Calculated properties

When Sc8Ru2Ga (space group Imm2) is calculated with r²SCAN, the nearest neighbours (Sc–Ru) is 2.58 Å and the nearest neighbours (Sc–Ga) is 2.72 Å.